Crystal	Space group	Theory	Result
PtCu<sub>15</sub>Zn<sub>4</sub>	P4/mmm, tetragonal	r2SCAN	mean Bader charge (Pt) -0.72 e; mean Bader charge (Cu) -0.01 e; mean Bader charge (Zn) 0.24 e
ordered BaGa<sub>1.5</sub>Al<sub>0.5</sub>	Cm, monoclinic	r2SCAN	unscreened plasma energy of free electrons 2.12 eV; least unscreened plasma energy over polarisations 1.62 eV; lowest plasmon 11.48 eV; sunlight absorbed by an opaque piece 43 %; daylight through a 10 nm film 15 %; width of hyperbolic range 0.00 eV
La<sub>2</sub>CuInS<sub>5</sub>	Cmc2<sub>1</sub>, orthorhombic	r2SCAN	band centre from the valence band top (filled shells, In 5s) -6.90 eV; electrons per atom (filled shells, In 5p) 1.5; electrons per atom (filled shells, S 3p) 4.7; band centre from the valence band top (filled shells, S 3p) -3.27 eV
DyCo2In	Pmma	r2SCAN	mean Bader charge (Dy) 1.44 e; mean Bader charge (Co) -0.40 e; mean Bader charge (In) -0.63 e
Sr<sub>2</sub>CaAg<sub>3</sub>	P-3m1, trigonal	r2SCAN	mean Bader basin volume (Sr) 20.9 Å³; mean Bader basin volume (Ca) 16.3 Å³; mean Bader basin volume (Ag) 37.0 Å³
YAuIn<sub>2</sub>	P4/mmm, tetragonal	r2SCAN	nearest neighbours (In–In) 3.16 Å; nearest neighbours (Y–Au) 3.16 Å
Ag<sub>8</sub>ZnAl<sub>4</sub>	C2/m, monoclinic	r2SCAN	electrons per atom (filled shells, Ag 4d) 9.8; band centre from the Fermi level (filled shells, Ag 4d) -5.62 eV; electrons per atom (filled shells, Zn 3d) 10; band centre from the Fermi level (filled shells, Zn 3d) -7.95 eV; electrons per atom (filled shells, Al 3p) 2.7; band centre from the Fermi level (filled shells, Al 3p) -3.76 eV
Ba<sub>4</sub>Ga<sub>2</sub>Al<sub>3</sub>	C2/m, monoclinic	r2SCAN	nearest neighbours (Ga–Al) 2.67 Å; nearest neighbours (Al–Al) 2.72 Å; nearest neighbours (Ba–Ga) 3.43 Å